YSc4Pd5(110) in P4/mmm, #123, 4.7 Å slab; DFT (PBEsol); surface energy σ 1.2 J/m²
PtCu2Al(010) in C2/m, #12, 6.9 Å slab; PET-OMat-S (machine-learned potential); surface energy σ 1.8 J/m²